First-principles data

RbYO<sub>2</sub> (space group R-3m); HSE06; onset energy of strong light absorption (abs. coeff. 10/μm): 5.819 eV; 589 nm reflectivity: 8.436 %; 589 nm refractive index: 1.819; extinction coefficient at 589 nm: 0.000; 193 nm refractive index: 2.092; extinction coefficient at 193 nm: 0.510
LiIO3 (space group Pmn21); GW (G0W0 from r²SCAN); onset energy of strong light absorption (abs. coeff. 10/μm): 5.239 eV; 589 nm reflectivity: 10.47 %; 589 nm refractive index: 1.957; extinction coefficient at 589 nm: 0.000; 193 nm refractive index: 2.500; extinction coefficient at 193 nm: 0.764; vs measured: LiIO3 (hexagonal, P63): refractive index 1.883 (at 633 nm)
GaSb<sub>2</sub>O<sub>4</sub>Br (space group P4/mmm), on the lattice of InSb2O4Br; M11; onset energy of strong light absorption (abs. coeff. 10/μm): 7.567 eV; 589 nm reflectivity: 10.70 %; 589 nm refractive index: 1.972; extinction coefficient at 589 nm: 0.000; 193 nm refractive index: 2.297; extinction coefficient at 193 nm: 0.000
CuAlO2 (space group R-3m); HSE06; onset energy of strong light absorption (abs. coeff. 10/μm): 4.367 eV; 589 nm reflectivity: 11.28 %; 589 nm refractive index: 2.011; extinction coefficient at 589 nm: 0.000; 193 nm refractive index: 1.927; extinction coefficient at 193 nm: 0.655
CaSn2S3 (space group I4/mmm); r²SCANh (remark: doubtful: the k-mesh, or the interpolation on it, may be too coarse); onset energy of strong light absorption (abs. coeff. 10/μm): 1.046 eV
ordered KNaS<sub>0.5</sub>Se<sub>0.5</sub> (space group P4mm); MS2; onset energy of strong light absorption (abs. coeff. 10/μm): 3.965 eV; 589 nm reflectivity: 11.32 %; 589 nm refractive index: 2.014; extinction coefficient at 589 nm: 0.000; 193 nm refractive index: 1.641; extinction coefficient at 193 nm: 1.354
HgRbLiTe (space group F-43m); B3LYP; onset energy of strong light absorption (abs. coeff. 10/μm): 2.880 eV; 589 nm reflectivity: 24.14 %; 589 nm refractive index: 2.932; extinction coefficient at 589 nm: 0.000; 193 nm refractive index: 2.273; extinction coefficient at 193 nm: 1.129
RbIO3 (space group Pmn21), on the lattice of CsIO3; PBEsol; onset energy of strong light absorption (abs. coeff. 10/μm): 3.408 eV; 589 nm reflectivity: 13.15 %; 589 nm refractive index: 2.138; extinction coefficient at 589 nm: 0.000; 193 nm refractive index: 1.685; extinction coefficient at 193 nm: 0.815
LaSeCl (space group F-43m); GW (G0W0 from PBE) (remark: doubtful: the result may have an error that comes from the set-up or the analysis); onset energy of strong light absorption (abs. coeff. 10/μm): 5.586 eV; 589 nm reflectivity: 13.42 %; 589 nm refractive index: 2.156; 193 nm refractive index: 2.466; extinction coefficient at 193 nm: 1.315
CdSnSe<sub>2</sub> (space group Pmmn); optPBE-vdW; onset energy of strong light absorption (abs. coeff. 10/μm): 1.341 eV; 589 nm reflectivity: 49.01 %; 589 nm refractive index: 4.180; 193 nm refractive index: 1.270; extinction coefficient at 193 nm: 1.655
NaRb<sub>2</sub>AsCl<sub>6</sub> (space group Fm-3m); GW (G0W0 from HSE06); onset energy of strong light absorption (abs. coeff. 10/μm): 5.545 eV; 589 nm reflectivity: 8.042 %; 589 nm refractive index: 1.792; extinction coefficient at 589 nm: 0.000; 193 nm refractive index: 2.214; extinction coefficient at 193 nm: 1.275
YSbO<sub>2</sub>F<sub>2</sub> (space group P-4m2); mBJ; onset energy of strong light absorption (abs. coeff. 10/μm): 3.855 eV; 589 nm reflectivity: 13.18 %; 589 nm refractive index: 2.140; extinction coefficient at 589 nm: 0.000; 193 nm refractive index: 2.086; extinction coefficient at 193 nm: 0.369
Rb2CsIrO6 (space group Fm-3m); GW (G0W0 from r²SCAN); onset energy of strong light absorption (abs. coeff. 10/μm): 3.041 eV; 589 nm reflectivity: 18.50 %; 589 nm refractive index: 2.510; extinction coefficient at 589 nm: 0.001; 193 nm refractive index: 1.534; extinction coefficient at 193 nm: 0.005
KPS<sub>2</sub> (space group P-3m1); revPBE0; onset energy of strong light absorption (abs. coeff. 10/μm): 2.700 eV; 589 nm reflectivity: 31.55 %; 589 nm refractive index: 3.563; extinction coefficient at 589 nm: 0.000; 193 nm refractive index: 1.511; extinction coefficient at 193 nm: 2.840
CdMg<sub>5</sub>O<sub>6</sub> (space group P-6m2), on the lattice of Mg5ZnO6; TASK; onset energy of strong light absorption (abs. coeff. 10/μm): 6.872 eV; 589 nm reflectivity: 5.587 %; 589 nm refractive index: 1.619; extinction coefficient at 589 nm: 0.000; 193 nm refractive index: 1.711; extinction coefficient at 193 nm: 0.130
ScSeCl (space group F-43m); r²SCAN; onset energy of strong light absorption (abs. coeff. 10/μm): 2.537 eV; 589 nm reflectivity: 28.54 %; 589 nm refractive index: 3.293; extinction coefficient at 589 nm: 0.056; 193 nm refractive index: 1.945; extinction coefficient at 193 nm: 0.982
AlSb2O4Br (space group P4/mmm); r²SCAN; onset energy of strong light absorption (abs. coeff. 10/μm): 3.318 eV; 589 nm reflectivity: 20.03 %; 589 nm refractive index: 2.620; extinction coefficient at 589 nm: 0.021; 193 nm refractive index: 1.762; extinction coefficient at 193 nm: 2.054
SrSn2S3 (space group I4/mmm), on the lattice of CaSn2S3; r²SCAN (remark: doubtful: the k-mesh, or the interpolation on it, may be too coarse); onset energy of strong light absorption (abs. coeff. 10/μm): 1.197 eV
B5N3P2 (space group Imm2); rSCAN; onset energy of strong light absorption (abs. coeff. 10/μm): 3.971 eV; 589 nm reflectivity: 21.94 %; 589 nm refractive index: 2.762; extinction coefficient at 589 nm: 0.006; 193 nm refractive index: 3.304; extinction coefficient at 193 nm: 1.191
Mg<sub>2</sub>SrAs<sub>2</sub> (space group I4/mmm); HSE06; onset energy of strong light absorption (abs. coeff. 10/μm): 2.538 eV; 589 nm reflectivity: 31.20 %; 589 nm refractive index: 3.531; extinction coefficient at 589 nm: 0.044; 193 nm refractive index: 1.304; extinction coefficient at 193 nm: 2.391
CuNa<sub>2</sub>RbSe<sub>2</sub> (space group I4mm); r²SCAN; onset energy of strong light absorption (abs. coeff. 10/μm): 3.468 eV; 589 nm reflectivity: 12.95 %; 589 nm refractive index: 2.124; extinction coefficient at 589 nm: 0.000; 193 nm refractive index: 1.344; extinction coefficient at 193 nm: 1.258
TlAuBa<sub>2</sub>O<sub>4</sub> (space group P4/mmm); rMGGAC; onset energy of strong light absorption (abs. coeff. 10/μm): 3.256 eV; 589 nm reflectivity: 16.49 %; 589 nm refractive index: 2.367; extinction coefficient at 589 nm: 0.023; 193 nm refractive index: 1.791; extinction coefficient at 193 nm: 0.954
Rb2NaAlCl6 (space group Fm-3m); evGW0@r²SCAN; onset energy of strong light absorption (abs. coeff. 10/μm): 9.310 eV; 589 nm reflectivity: 5.206 %; 589 nm refractive index: 1.591; extinction coefficient at 589 nm: 0.000; 193 nm refractive index: 1.717; extinction coefficient at 193 nm: 0.000
sodium niobate (NaNbO<sub>3</sub>) (space group P4mm); PBEsol; onset energy of strong light absorption (abs. coeff. 10/μm): 3.404 eV; 589 nm reflectivity: 19.75 %; 589 nm refractive index: 2.600; extinction coefficient at 589 nm: 0.000; 193 nm refractive index: 1.098; extinction coefficient at 193 nm: 0.935
SnZnSe2 (space group Pmmn); r²SCAN+rVV10 (remark: doubtful); onset energy of strong light absorption (abs. coeff. 10/μm): 1.399 eV; extinction coefficient at 589 nm: 2.080
KCaSb (space group P4/nmm); MVS; onset energy of strong light absorption (abs. coeff. 10/μm): 2.857 eV; 589 nm reflectivity: 20.11 %; 589 nm refractive index: 2.626; extinction coefficient at 589 nm: 0.000; 193 nm refractive index: 0.881; extinction coefficient at 193 nm: 1.236
AuYO<sub>2</sub> (space group R-3m); r²SCAN; onset energy of strong light absorption (abs. coeff. 10/μm): 3.142 eV; 589 nm reflectivity: 17.79 %; 589 nm refractive index: 2.459; extinction coefficient at 589 nm: 0.000; extinction coefficient at 193 nm: 0.887
KO (space group P42/mnm); PBEsol; onset energy of strong light absorption (abs. coeff. 10/μm): 5.197 eV; 589 nm reflectivity: 7.692 %; 589 nm refractive index: 1.757; extinction coefficient at 589 nm: 0.110; 193 nm refractive index: 1.681; extinction coefficient at 193 nm: 0.275
IrNaRb<sub>2</sub>O<sub>6</sub> (space group Fm-3m); PBEsol (remark: doubtful: two programs disagree under PBEsol); onset energy of strong light absorption (abs. coeff. 10/μm): 1.228 eV; 589 nm reflectivity: 58.46 %; extinction coefficient at 589 nm: 3.156; extinction coefficient at 193 nm: 1.320
K2TiF6 (space group Fm-3m); HSE06; onset energy of strong light absorption (abs. coeff. 10/μm): 7.539 eV; 589 nm reflectivity: 3.320 %; 589 nm refractive index: 1.446; extinction coefficient at 589 nm: 0.000; 193 nm refractive index: 1.623; extinction coefficient at 193 nm: 0.000; vs measured: K2TiF6 (P-3m1): refractive index 1.475 (at 589 nm)
LuSeCl (space group F-43m); TASK; onset energy of strong light absorption (abs. coeff. 10/μm): 4.680 eV; 589 nm reflectivity: 14.19 %; 589 nm refractive index: 2.208; extinction coefficient at 589 nm: 0.000; 193 nm refractive index: 2.653; extinction coefficient at 193 nm: 1.760
YKS<sub>2</sub> (space group P-3m1), on the lattice of KBiS2; PBEsol; onset energy of strong light absorption (abs. coeff. 10/μm): 3.153 eV; 589 nm reflectivity: 19.15 %; 589 nm refractive index: 2.556; extinction coefficient at 589 nm: 0.000; 193 nm refractive index: 1.880; extinction coefficient at 193 nm: 1.673